First-principles data

[r2SCAN+rVV10] C₁₀H₈Ag₃ClN₂O₄S₂ [C2/c]: hole density-of-states effective mass = 3.2 m₀, valence-band effective DOS at 300 K = 1.5e+20 cm^-3, valence-band separation Ev1 − Ev2 = 0.26 eV
[r2SCAN meta-GGA] CaSn(SO4)3 [R3c]: electron DOS mass mde = 0.46 m₀, effective conduction band density of states (300 K) = 7.9e+18 cm^-3, energy separation to the next conduction band = 2.56 eV, hole effective mass mh* = 12 m₀, hole density-of-states effective mass = 13 m₀, valence-band effective DOS at 300 K = 1.2e+21 cm^-3
[r2SCAN+rVV10] COS [R3m]: Vzz at the S nucleus = 16.6 ×10²¹ V/m², asymmetry parameter η of the S EFG tensor = 0.00, absolute value of eQV_zz/h at the sulfur nucleus = 27.9 MHz, highest NQR transition frequency for S = 13.9 MHz
[r2SCAN+U] MgMnF4 [Cmmm]: manganese 3d occupation number per atom = 5.1, occupied Mn 3d band centre relative to the VBM = -1.75 eV, fluorine 2p occupation number per atom = 5.8, occupied F 2p band centre relative to the VBM = -4.53 eV
[r2SCAN meta-GGA] La₂ScCu₂ [P4/mbm]: copper 3d occupation number per atom = 9.7, centroid of the occupied Cu 3d PDOS (EF = 0) = -3.29 eV
[r2SCAN+U] Rb₂PuTa₃O₁₂ [R3̄m]: mean Rb Bader volume = 30.1 Å3, mean Pu Bader volume = 13.0 Å3, mean Ta Bader volume = 9.0 Å3, mean O Bader volume = 15.7 Å3
[r2SCAN+rVV10] C₂₁H₁₅BrN₂S [P1̄]: enthalpy of formation = 0.05 eV/atom
[r2SCAN+rVV10] Rb₂Pa₂NpSe₆ [C2/m]: neptunium 5f occupation number per atom = 4.2, occupied Np 5f band centre relative to the VBM = -1.52 eV, selenium 4p occupation number per atom = 4.6, occupied Se 4p band centre relative to the VBM = -3.67 eV